Simulation summary

gamma-GaSe (R3m) was studied in DFT-LDA, where its formation energy equals -0.6 eV/atom. When GaSe (phase not stated) is measured, the formation enthalpy is -146.4 kJ/mol (298 K). Zn3S2Se (P3m1) was studied in PBE+D3(BJ) (remark: doubtful: it includes the strain energy of another functional's geometry), where its formation energy equals -0.8 eV/atom. Within MACE-MPA-0 (machine-learned potential), ZrCoBi (F-43m) is found to have a formation energy of -0.4 eV/atom. Co2HfV2 (I4/mmm) was studied in MACE-MPA-0 (machine-learned potential), where its formation energy equals 0.0 eV/atom.